Calculated properties

Q: What does PBEsol give for a sheet of MoSTe (+2% uniaxial strain along a shortest lattice vector) (remark: doubtful)?
A: The ionization energy is 5.76 eV.

Task: estimate the PBE result for a two-dimensional crystal of V$_{2}$O$_{5}$ (under an in-plane biaxial strain of -0.75%).
Answer: ionization energy 8.83 eV

Q: What does rSCAN give for a two-dimensional crystal of ordered Cd$_{0.5}$Hg$_{0.5}$Br$_{2}$?
A: The ionization energy is 7.38 eV.

Q: What does PBE give for a two-dimensional crystal of ordered Zn$_{0.5}$Hg$_{0.5}$Br$_{2}$ (under an in-plane biaxial strain of +2.4%)?
A: The ionization energy is 7.07 eV.

Q: What does HSE06@PBE give for a two-dimensional crystal of GaN?
A: The ionization energy is 6.20 eV.

Q: What does PBEsol give for a two-dimensional crystal of ordered W$_{0.5}$Mo$_{0.5}$O$_{3}$ (under an in-plane biaxial strain of +0.75%) (remark: doubtful)?
A: The ionization energy is 8.24 eV.

Task: estimate the PBE result for a two-dimensional crystal of SnS (under an in-plane biaxial strain of +3%).
Answer: ionization energy 4.94 eV

Task: estimate the revPBE+D3(BJ) result for a two-dimensional crystal of In$_{3}$GaSe$_{3}$S (under an in-plane biaxial strain of +1.2%).
Answer: ionization energy 5.94 eV

Task: estimate the PW91+U result for a two-dimensional crystal of Cu$_{2}$WS$_{4}$ (+4% in-plane uniaxial strain perpendicular to the shortest lattice vector, other dimensions fixed).
Answer: ionization energy 5.99 eV

Q: What does r2SCAN give for a two-dimensional crystal of VOBr?
A: The ionization energy is 5.55 eV.

Q: What does LDA give for a two-dimensional crystal of ordered ZrSe$_{1.5}$S$_{0.5}$ (under an in-plane biaxial strain of -1.5%)?
A: The ionization energy is 5.61 eV.

Task: estimate the HSE06 result for a two-dimensional crystal of WSSe (remark: doubtful).
Answer: ionization energy 6.18 eV

Q: What does r2SCAN give for a two-dimensional crystal of MoS$_{2}$?
A: The ionization energy is 6.08 eV.

Q: What does PBEsol give for a two-dimensional crystal of ordered Bi$_{2}$Te$_{1.5}$Se$_{1.5}$?
A: The ionization energy is 5.68 eV.

Q: What does LDA give for a two-dimensional crystal of MgSn$_{2}$O$_{3}$?
A: The ionization energy is 5.14 eV.

Task: estimate the PBE result for a two-dimensional crystal of SnSe$_{2}$.
Answer: ionization energy 6.05 eV

Task: estimate the HSE06@PBE result for a two-dimensional crystal of ordered WS$_{1.5}$Se$_{0.5}$ (remark: doubtful).
Answer: ionization energy 5.51 eV

Q: What does PBE give for a two-dimensional crystal of Hf$_{2}$ZrS$_{2}$Se$_{4}$ (under an in-plane biaxial strain of +1%)?
A: The ionization energy is 5.81 eV.

Q: What does LDA give for a sheet of ZrTiS6 (remark: doubtful)?
A: The ionization energy is 5.92 eV.

Task: estimate the PBEsol result for a two-dimensional crystal of CdAs$_{2}$SnS$_{6}$ (lattice fixed to that of CdP$_{2}$SnS$_{6}$).
Answer: ionization energy 5.57 eV

Task: estimate the PBE result for a two-dimensional crystal of Bi$_{2}$Se$_{3}$.
Answer: ionization energy 5.97 eV

Q: What does PBE+SOC give for a two-dimensional crystal of MoSSe (remark: doubtful)?
A: The ionization energy is 5.93 eV.

Task: estimate the RPBE result for a two-dimensional crystal of HfS$_{2}$ (uniaxial strain ε$_{xx}$ = +1%, x ∥ shortest lattice vector).
Answer: ionization energy 6.42 eV

Q: What does PBE+rVV10L give for a two-dimensional crystal of GeSSe (lattice fixed to that of PtSSe)?
A: The ionization energy is 6.10 eV.